Computed values

RPBE//rev-vdW-DF2 gives NH3* dissociation to NH2* + H* on CH2CHCH2/Mo(321) with 2.7 CH2CHCH2 species/nm² (cell cross-section 1.11 nm^2) a transition-state energy relative to the adsorbed reactant of 0.83 eV, a reverse barrier referenced to the products adsorbed separately of 1.68 eV and a change in apparent activation energy relative to the clean surface, both measured from the gas phase of 0.53 eV.
optB88-vdW//rev-vdW-DF2 predicts that the reaction Ir(cyclo[CCH2CH2CHCHCH2CH2CH])(Cp)* → Ir(Cp)* + cyclo[CCH2CH2CHCHCH2CH2CH]* on Ir(100) (remark: the same calculation in rev-vdW-DF2 missed its lab check; an adsorbate's ring lies on the surface, and has nearly left its metal; the saddle is mainly another motion than the bond's breaking; further bonds break past the saddle) has a transition-state energy relative to the adsorbed reactant of 0.93 eV.
RPBE//rev-vdW-DF2 predicts that the reaction Si2Cl6* → 2 SiCl3* on Ni/Si-terminated NiSi(111) precovered with 6.9 CO per nm² (1.16 nm² cell) (remark: the surface itself rearranges; only an estimate, as no saddle converged; the reactant is unbound in this method, so this means little) has a transition-state energy relative to the adsorbed reactant of 4.11 eV.
RPBE//rev-vdW-DF2 gives the elementary step HCOOH(ad) → CHOH(ad) + O(ad) on acac-modified Ru(10-15) (ligand density 1.8 nm⁻²) (1.69 nm² cell, acac: acetylacetonate) (remark: the barrier may be far too high, as the path may not begin at the reactant's lowest pose; the barrier may be too low, as DFT didn't follow the whole path) a transition-state energy relative to the adsorbed reactant of 0.97 eV and a reverse barrier referenced to the products adsorbed separately of 1.88 eV.
RPBE//rev-vdW-DF2 gives the reaction tmm* → CH2C(CH)CH2* + H* on Hf/N-terminated HfN(100) (tmm: trimethylenemethane) a transition-state energy relative to the adsorbed reactant of 1.68 eV.
optB88-vdW//rev-vdW-DF2 predicts that the reaction Zr(CH3CH(CH2)CH3)I3* → Zr(CH3C(CH2)CH3)I3* + H* on Al-terminated D023-ZrAl3(110) (remark: the same calculation in rev-vdW-DF2 missed its lab check; the barrier may be too low, as DFT didn't follow the whole path) has a transition-state energy relative to the adsorbed reactant of 0.54 eV.
r2SCAN+rVV10//rev-vdW-DF2 predicts that the reaction Cu(hfac)(vtms)* → Cu(CF3C(O)CC(CF3)O)(vtms)* + H* on Al-terminated θ-CuAl2(001) precovered with 21.9 Cu per nm² (1.83 nm² cell, hfac: hexafluoroacetylacetonate, vtms: vinyltrimethylsilane, SiC5H12) (remark: the same calculation in rev-vdW-DF2 missed its lab check on clean surfaces' barriers; the surface itself rearranges; the layer rearranges into a lower form than its reference; it may split as it lands; counts from the reactant's rearranged layer; the top may be too high, as its layer is in a higher form than the reactant's; the layer is metastable) has a transition-state energy relative to the adsorbed reactant of 1.77 eV.
rev-vdW-DF2 predicts that the reaction SiFN(CH3)2* → N(CH3)2* + SiF* on Mo/Si-terminated tetragonal MoSi2(110) (remark: this method missed its lab check) has a transition-state energy relative to the adsorbed reactant of 0.86 eV.
optB88-vdW//rev-vdW-DF2 gives the surface step H2* → 2 H* over Al-terminated RuAl(100) carrying 14.9 Al per nm² (cell cross-section 1.07 nm^2) (remark: the same calculation in rev-vdW-DF2 missed its lab check on clean surfaces' barriers; the layer is metastable) a transition-state energy relative to the adsorbed reactant of 0.69 eV, a reverse barrier referenced to the products adsorbed separately of 0.97 eV, an apparent activation energy relative to the gas-phase reactant of 0.62 eV and a change in apparent activation energy relative to the clean surface, both measured from the gas phase of -0.24 eV.
RPBE//rev-vdW-DF2 predicts that the elementary step AlH(CH3)2* → Al(CH3)2* + H* on Al3Ta(110) (Al termination) with CH3O pre-adsorbed at 8.6 per nm² (cell cross-section 1.4 nm^2) (remark: the surface itself rearranges; the layer rearranges into a higher form than its reference, and a lower one may exist; an adsorbed state may be short-lived; the layer has a lower arrangement that the search missed; the barrier may be too low, as DFT didn't follow the whole path; the reactant is unbound in this method, so this means little) has a transition-state energy relative to the adsorbed reactant of 0.71 eV.
rev-vdW-DF2 gives the reaction Al(N(CH3)2)Cl2* → AlCl2* + N(CH3)2* on Al/Cu-terminated η2-CuAl(001) (axes b < c < a) (remark: this method missed its lab check) a transition-state energy relative to the adsorbed reactant of 1.22 eV and an apparent activation energy relative to the gas-phase reactant of -1.43 eV.
RPBE//rev-vdW-DF2 predicts that HCHO* dissociation to CH2* and O* on Rh(111) with 1.9 preadsorbed methylcyclopentadienyl groups per nm² (cell cross-section 1.57 nm^2) has a transition-state energy relative to the adsorbed reactant of 1.09 eV and a reverse barrier referenced to the products adsorbed separately of 1.32 eV.
r2SCAN+rVV10//rev-vdW-DF2 predicts that the elementary step cyclo[CH(SiCl3)CHCHCHCH]_ads → cyclo[CH(SiCl2)CHCHCHCH]_ads + Cl_ads at the Si-terminated Mo5Si3(110) surface (remark: the same calculation in rev-vdW-DF2 missed its lab check) has a transition-state energy relative to the adsorbed reactant of 1.11 eV and an apparent activation energy relative to the gas-phase reactant of -0.72 eV.
RPBE//rev-vdW-DF2 predicts that the reaction Co(cyclo[C(CHCH3)CHCHCHCH])* → Co* + cyclo[C(CHCH3)CHCHCHCH]* on Co/Si-terminated CoSi2(110) (remark: the surface itself rearranges) has a transition-state energy relative to the adsorbed reactant of 0.39 eV.
r2SCAN+rVV10//rev-vdW-DF2 predicts that the reaction Co(tmeda)(C2H4)* → Co(tmeda)* + C2H4* on Co(0001) (tmeda: tetramethylethylenediamine) (remark: the same calculation in rev-vdW-DF2 missed its lab check; its magnetic state may differ from rev-vdW-DF2's; the top lies below the separated reactants or products) has a transition-state energy relative to the adsorbed reactant of -0.07 eV.
rev-vdW-DF2 predicts that the reaction SiClI2* → SiClI* + I* on Si-terminated C49-TiSi2(021) (axes a < c < b) (remark: this method missed its lab check; the surface itself rearranges; an adsorbate has partly split; further bonds break past the saddle) has a transition-state energy relative to the adsorbed reactant of 0.14 eV.
rev-vdW-DF2 gives the decomposition of Rh(C2H4)2* to Rh(C2H4)* + C2H4* on the (110) face of RhAl terminated by both aluminum and rhodium and carrying 11.9 Al adatoms per square nanometer (cell cross-section 1.01 nm^2) (remark: this method missed its lab check on clean surfaces' barriers) a transition-state energy relative to the adsorbed reactant of 0.33 eV and a reverse barrier referenced to the products adsorbed separately of 1.26 eV.
optB88-vdW//rev-vdW-DF2 predicts that the reaction Al(Me-amd)(C2H5)* → Al(Me-amd)* + C2H5* on Al-terminated NiAl(100) (Me-amd: N,N'-dimethylacetamidinate) (remark: the same calculation in rev-vdW-DF2 missed its lab check; the barrier may be too low, as DFT didn't follow the whole path) has a transition-state energy relative to the adsorbed reactant of 1.12 eV.
RPBE//rev-vdW-DF2 predicts that cyclo[CH(CH3)CH2CH2CH2CH2]* dissociation to cyclo[C(CH3)CH2CH2CH2CH2]* + H* over the Sc/Si-terminated (010) surface of ScSi (indexed with c < a < b) (remark: the reactant is unbound in this method, so this means little) has a transition-state energy relative to the adsorbed reactant of 1.46 eV.